Simulation summary

| compound | space group | theory | result |
|---|---|---|---|
| GdVO8Se2 | P2_1/m, No. 11 | r2SCAN | m_e* (DOS) 7.6 mₑ; 300 K effective density of conduction-band states N_C 5.3e+20 per cm³; E(next same-spin CB) − E(lowest CB) 0.01 eV; spin splitting between the conduction band edges 0.00 eV; effective mass (holes) 1.1 mₑ; m_dh* 1.5 mₑ |
| AuBi3O6 | Cmc2_1, No. 36 | r2SCAN | electron mass parallel to the a-axis 0.58 mₑ; electron effective mass along b 1.2 mₑ; effective mass of electrons along the crystallographic c axis 2.0 mₑ |
| ThNiI | C2/m, No. 12 | r2SCAN+rVV10 | E_form -0.9 eV/atom |
| PaCe2Rb3Se6 | C2/m, No. 12 | r2SCAN+rVV10 | size of the spin moment per cerium atom with spin-orbit interaction included 1.12 Bohr magnetons; size of the spin moment per protactinium atom with spin-orbit interaction included 1.15 Bohr magnetons; net spin magnetisation including spin-orbit coupling 3.85 μB per formula unit |
| ZnFe8Sc3 | R3m, No. 160 | r2SCAN | shear modulus G 65.8 GPa; elastic modulus 167 GPa; Poisson's coefficient ν 0.27; ρ 6.30 g/cm³; bulk modulus of elasticity 120 GPa; universal anisotropy 0.25 |
| KMoO5PCl | P4/nmm, No. 129 | HSE06 | computed VBM–CBM gap 2.9 eV |
| HgBiI | C2/m, No. 12 | r2SCAN+rVV10 | cell volume per atom 36 Å³ per atom |
| Mg3Ca5 | I4/mcm, No. 140 | r2SCAN | CIELAB lightness L* 93; CIELAB a* -2; CIELAB b* 6; chroma C* 7 |
| FeLaRaO4 | I4mm, No. 107 | r2SCAN+U | average electron effective mass 28.00 mₑ |
| Sc7PtBr12 | R-3, No. 148 | HSE06 | computed VBM–CBM gap 1.2 eV |
| WTaB2 | Amm2, No. 38 | r2SCAN | electric field gradient V_zz at Ta 3.14 ×10²¹ V/m²; EFG asymmetry parameter η at the Ta site 0.04; Ta NQCC (absolute value) 241 MHz; highest Ta NQR frequency 51.6 MHz; electric field gradient V_zz at W -8.44 ×10²¹ V/m²; EFG asymmetry parameter η at the W site 0.68 |
| Au2Ca2Sb | Immm, No. 71 | r2SCAN+rVV10 | DOS at E_F 0.41 per eV per atom |
| Rh4TaY2Ge3 | P-4m2, No. 115 | r2SCAN | cell volume per atom 18 Å³ per atom |
| Co3WZr2 | R-3m, No. 166 | r2SCAN | Zr 4d electron count per atom (filled states) 3.2; occupied Zr 4d band centre relative to E_F -2.31 eV; W 5d electron count per atom (filled states) 5.2; occupied W 5d band centre relative to E_F -2.83 eV; Co 3d electron count per atom (filled states) 7.8; occupied Co 3d band centre relative to E_F -2.51 eV |
| NbNi2Ir | P4/mmm | r2SCAN | ε_2 at 0.5 eV excluding the intraband (Drude) term 27; ε_2 at 0.75 eV excluding the intraband (Drude) term 40; ε_2 at 1 eV excluding the intraband (Drude) term 34; ε_2 at 1.25 eV excluding the intraband (Drude) term 45; ε_2 at 1.5 eV excluding the intraband (Drude) term 45; ε_2 at 2 eV excluding the intraband (Drude) term 54 |
| ScBiSe2 | R-3m, No. 166 | r2SCAN+rVV10 | unscreened intraband plasma energy 4.09 eV; lowest bare plasma energy over all polarisations 0.72 eV; lowest bulk plasmon energy 1.37 eV; interband transition threshold 1.22 eV; above-plasmon transparency window width 0.00 eV; solar-weighted absorptance of an optically thick sample 53 % |